{"formula": "unsupported c-HfO2(111) film (P-43m, 5 cation layers)", "case": "at +3% biaxial strain, bare, held to its symmetry", "xc": "one-shot HSE06 on r²SCAN+rVV10 orbitals and geometries", "remark": "not checked against measurements; keeps its phase only while its symmetry is held; the k-mesh can miss a band edge", "electron affinity (from the bulk band edge, polarization's positive face) [eV]": 2.14, "electron affinity (from the bulk band edge, polarization's negative face) [eV]": 2.10}
{"formula": "free-standing (001) slab of polar orthorhombic (Pca21) Hf0.5Zr0.5O2 with 3 cation layers", "case": "polar c axis, layer-by-layer Hf/Zr ordering, OH⁻ and H⁺ adsorbed on the positive and negative faces respectively, each at 1 per 26 Å²", "xc": "one-shot HSE06 on r²SCAN+rVV10 orbitals and geometries", "remark": "not checked against measurements; sensitive to the arrangement of H; the k-mesh can miss a band edge", "electron affinity (from the bulk band edge, polarization's positive face) [eV]": 1.88, "electron affinity (from the bulk band edge, polarization's negative face) [eV]": 2.17}
{"formula": "a free-standing (001) film of 6 cation layers cut from polar orthorhombic (Pca21) ZrO2", "case": "polar axis c, with 1 H2O taken up on each face and 1 × (H⁺ taken off on the positive face and H⁺ added on the negative face) per 27 Å² cell", "xc": "r²SCAN+rVV10", "remark": "not checked against measurements; sensitive to the arrangement of H; the k-mesh can miss a band edge", "electron affinity (from the bulk band edge, polarization's positive face) [eV]": 2.41, "electron affinity (from the bulk band edge, polarization's negative face) [eV]": 1.44}
{"formula": "freestanding anatase-phase (I41/amd) TiO2 nanosheet with (110) faces and 13 cation layers", "case": "pristine surface", "xc": "one-shot HSE06 on r²SCAN+rVV10 orbitals and geometries", "remark": "not checked against measurements; one-shot gaps come out too wide in this compound; the k-mesh can miss a band edge", "electron affinity (mean of both faces) [eV]": 3.77, "calculated band gap (counting any surface states) [eV]": 4.19}
{"formula": "isolated Al2O3(001) slab of 7 cation layers built from the θ phase (C2/m)", "case": "clean slab, indexed to a 11.8 × 2.9 × 5.6 Å bulk cell", "xc": "one-shot HSE06 on r²SCAN+rVV10 orbitals and geometries", "remark": "not checked against measurements; the k-mesh can miss a band edge", "electron affinity (from the bulk band edge, face with the higher vacuum level) [eV]": 4.46, "electron affinity (from the bulk band edge, face with the lower vacuum level) [eV]": 2.69}